Computed values

indium gallium aluminum oxide (In<sub>2</sub>GaAlO<sub>4</sub>) [P-31m, No. 162]; PBE; lattice constant a 5.174 Å; cell parameter along the c axis 13.15 Å; theoretical density 6.381 g/cm3; mean NN distance 2.047 Å; minimum first-shell coordination distance d<sub>min</sub> of In 2.291 Å; maximum first-shell In–neighbour separation r<sub>max</sub> 2.294 Å